| formula | symmetry | case | method | result |
|---|---|---|---|---|
| (110)-oriented CuAsTe surface | C2/c, monoclinic | - | r²SCAN+rVV10 | ionization potential 5.13 eV |
| HfZr<sub>2</sub>Ta<sub>2</sub>O<sub>11</sub> | Pnna, orthorhombic | - | DFT-r2SCAN | enthalpy of formation -3.44 eV atom⁻¹ |
| LiGe | I41/amd | - | DFT-r2SCAN | bulk modulus 49 GPa |
| (001)-oriented MgSiN<sub>2</sub> surface | Pna2<sub>1</sub>, orthorhombic | - | DFT-r2SCAN | surface formation energy 2.15 J m⁻² |
| HfNb<sub>2</sub>ON<sub>4</sub> | Cmc2<sub>1</sub>, orthorhombic | - | Meep, on r²SCAN with the gap of HSE06 | extinction ratio of the wire grid at 248 nm 51.0 dB; 248 nm transmittance as a wire-grid polarizer 41 % |
| (120)-oriented Ga<sub>4</sub>GeN<sub>5</sub> surface | I-4, tetragonal | - | r²SCAN+rVV10 | surface formation energy 1.11 J m⁻² |
| Li<sub>10</sub>Au<sub>3</sub>Ge<sub>3</sub>Te<sub>2</sub> | R3m, rhombohedral | wavelength: 633, thickness: 10 | DFT-r2SCAN | smallest principal plasma frequency ħω_p 0.44 eV; intermediate principal plasma energy normalized to the largest 1; reflectivity at 633 nm 29 %; localised surface plasmon Q factor (−ε<sub>1</sub>/ε<sub>2</sub>) for 633 nm light 0.00; CIELAB L* 58; a* (redness/greenness) 3 |
| Cu<sub>2</sub>MgGeTe<sub>4</sub> | I-42m, tetragonal | temperature: 300, mass of: Mg, mass: 112.4 | Boltzmann equation in PET-MAD, on a structure that the potential relaxed and DFT didn't, with Mg's mass set to 112.4 | κ<sub>C</sub>/(κ<sub>P</sub> + κ<sub>C</sub>) at T = 300 K (MLIP-based phonon BTE, mass substitution on one element) 1.50 %; relative contribution of four-phonon processes to the scattering of heat-carrying modes at 300 K, from the Boltzmann transport equation with a machine-learned potential and one element's atomic mass modified 14.0 %; mean free path above which phonons carry half of the heat at 300 K (Boltzmann transport equation, machine-learned potential, altered mass for one element) 114.3 nm; κ<sub>L</sub> along a at 300 K (MLIP + BTE, one element's mass changed) 6.17 W/(m K); lattice thermal conductivity along the b axis at 300 K from the Boltzmann transport equation using a machine-learning potential with the atomic mass of one element changed 6.17 W/(m K); c-axis κ<sub>L</sub> at 300 K (MLIP, phonon BTE, one element's mass modified) 5.50 W/(m K) |